Zr₆ON₃ (space group R3)
functional: MS1
remark: doubtful: it includes the strain energy of another functional's geometry
energy of mixing ΔE_mix (reference states: Zr₃O₂ and Zr₃N₂, both in space group R-3c): -14.63 meV per atom